Simulation summary

[r2SCAN] Ag6AuSb (No. 123): incompressibility = 99 GPa
[r2SCAN] Cr3Ni5 (No. 65): λ at the reflectance dip = 670 nm, reflectance at the dip = 55 %
[r2SCAN] Ga4PtRuSc2 (No. 38): Sc 3d PDOS at E_F (states/eV/Sc atom) = 0.87, Ru 4d PDOS at E_F (states/eV/Ru atom) = 1.08, Pt 5d PDOS at E_F (states/eV/Pt atom) = 0.23, Ga 4s PDOS at E_F (states/eV/Ga atom) = 0.038, Ga 4p PDOS at E_F (states/eV/Ga atom) = 0.37
[r2SCAN] Ca3In4Pd4 (No. 71): real permittivity ε′ at 633 nm = -9.4, ε_2 at 633 nm = 12
[r2SCAN] Au3PtZr2 (No. 99): density of states at the Fermi energy = 0.33 per eV per atom
[r2SCAN] As4Ir3RhSr2 (No. 115): spontaneous magnetization = 0.022 T, degree of spin polarisation at the Fermi energy = 22 %
[r2SCAN] Ba4Bi3O12Tl (No. 12): formation energy = -1.9 eV per atom
[r2SCAN] Cu2Pt3Zn4 (No. 12): unscreened plasma frequency = 6.48 eV, rms electron group velocity at E_F = 8.82 ×10⁵ m/s, figure of merit ρ_0λ = 10.6 ×10⁻¹⁶ Ω m², lowest plasma frequency ω_p = 5.64 eV, Drude plasma energy (maximum over directions) = 7.32 eV, resistivity–mean free path product along the best axis = 8.42 ×10⁻¹⁶ Ω m²
[r2SCAN+U+rVV10] Rb2VCl5 (Fmm2): formation energy = -1.9 eV per atom
[r2SCAN+rVV10] FNSn2Sr6 (No. 225): number of electrons in occupied 5s states per Sn atom = 1.7, centre of gravity of the occupied Sn 5s states with respect to the top of the valence band = -6.72 eV, number of electrons in occupied 5p states per Sn atom = 4.4, centre of gravity of the occupied Sn 5p states with respect to the top of the valence band = -1.33 eV, number of electrons in occupied 2p states per N atom = 4.9, centre of gravity of the occupied N 2p states with respect to the top of the valence band = -2.51 eV
[r2SCAN] Bi2Ti4Zn (No. 140): volume per atom = 20 A^3/atom
[r2SCAN] Fe5MoTa6 (No. 65): mean atoms-in-molecules (AIM) basin volume for Ta = 14.9 Å^3, mean atoms-in-molecules (AIM) basin volume for Mo = 17.1 Å^3, mean atoms-in-molecules (AIM) basin volume for Fe = 14.1 Å^3
[r2SCAN] PdPt5 (P4/mmm): ε_2^inter(0.5 eV) = 98, ε_2^inter(0.75 eV) = 66, ε_2^inter(1 eV) = 49, ε_2^inter(1.25 eV) = 38, ε_2^inter(1.5 eV) = 30, ε_2^inter(2 eV) = 21
[r2SCAN] Al7Au2Mg3 (No. 166): unscreened plasma frequency = 6.05 eV, rms electron group velocity at E_F = 9.46 ×10⁵ m/s, figure of merit ρ_0λ = 13.5 ×10⁻¹⁶ Ω m², lowest plasma frequency ω_p = 3.44 eV, Drude plasma energy (maximum over directions) = 6.99 eV, resistivity–mean free path product along the best axis = 10.4 ×10⁻¹⁶ Ω m²
[r2SCAN] Ca3Cd4O8Zn (No. 12): m_e* at 17° from the ab-plane normal = 0.28 m_0, m_e* perpendicular to that axis = 0.27 m_0
[r2SCAN] Sc3AgC (I4/mcm): Sc 3d PDOS at E_F (states/eV/Sc atom) = 1.21, Ag 4d PDOS at E_F (states/eV/Ag atom) = 0.059, C 2p PDOS at E_F (states/eV/C atom) = 0.13
[r2SCAN] Ga5HfNi2 (No. 139): calculated E_g (with SOC) = 0.00 eV
[r2SCAN] barium bismuth oxide (No. 146): number of electrons in occupied 5p states per Ba atom = 5.9, centre of gravity of the occupied Ba 5p states with respect to the top of the valence band = -11.31 eV, number of electrons in occupied 6s states per Bi atom = 1.4, centre of gravity of the occupied Bi 6s states with respect to the top of the valence band = -8.76 eV, number of electrons in occupied 6p states per Bi atom = 1.2, centre of gravity of the occupied Bi 6p states with respect to the top of the valence band = -3.82 eV
[r2SCAN] Cu2GaLa2 (No. 71): stiffness matrix element C44 = 16.1 GPa, stiffness matrix element C55 = 20.4 GPa, stiffness matrix element C66 = 30.7 GPa
[r2SCAN] LaNb6Sn6 (No. 71): density of states at the Fermi level with spin-orbit coupling = 0.31 per eV per atom
[r2SCAN] Li3TlZn4F12 (Im-3): number of electrons in occupied 2p states per F atom = 5.8, centre of gravity of the occupied F 2p states with respect to the top of the valence band = -3.56 eV
[r2SCAN+rVV10] Au2BaSe4Si (No. 23): electron effective mass = 0.27 m_0
[r2SCAN+SOC] CsLiSnO3 (P21/m): r2SCAN+SOC band gap = 3.14 eV
[r2SCAN+SOC] AlInS3 (No. 11): valence-band spin splitting = 0.00 meV, α (VB spin splitting) = 0.00 eV Å, CB spin splitting = 0.00 meV, conduction-band spin-splitting coefficient α = 0.00 eV Å
[r2SCAN+rVV10 shifted to the HSE06 gap] I2S2Sr3 (No. 12): direct absorption edge (α = 1 μm⁻¹) = 4.38 eV, calculated E_onset − E_g = 0.43 eV, direct absorption edge (α = 10 μm⁻¹) = 4.64 eV, direct absorption coefficient at 589 nm = 0.00 per μm, photovoltaic efficiency limit of a 0.5 μm film from direct optical transitions = 0.0 %
[r2SCAN+U] ferrous sulphite (No. 148): number of electrons in occupied 3d states per Fe atom = 6.2, centre of gravity of the occupied Fe 3d states with respect to the top of the valence band = -3.26 eV, number of electrons in occupied 3p states per S atom = 2.1, centre of gravity of the occupied S 3p states with respect to the top of the valence band = -6.05 eV, number of electrons in occupied 2p states per O atom = 5.0, centre of gravity of the occupied O 2p states with respect to the top of the valence band = -4.59 eV
[r2SCAN+U] CaO6W2 (No. 1): mean net atomic charge of Ca from Bader analysis = 1.62 e, mean net atomic charge of W from Bader analysis = 2.90 e, mean net atomic charge of O from Bader analysis = -1.24 e
[r2SCAN] Ag4La5Sc (No. 123): incompressibility = 50 GPa
[r2SCAN] AuNi6Y12 (No. 204): V_zz(Au) = 0.00 ×10²¹ V/m²
[r2SCAN+rVV10 shifted to the HSE06 gap] KNaSe5 (No. 8): refractive index at 589 nm nearly normal to the bc plane = 3.21, RI at 589 nm (along b) = 4.26, refractive index n for 589 nm light polarised at 4° to the c axis = 4.46
[r2SCAN+SOC] IrSeSi (No. 14): valence-band spin splitting = 0.00 meV, α (VB spin splitting) = 0.00 eV Å, CB spin splitting = 0.00 meV, conduction-band spin-splitting coefficient α = 0.00 eV Å
[r2SCAN+U] O9P2SiV (No. 130): incompressibility = 36 GPa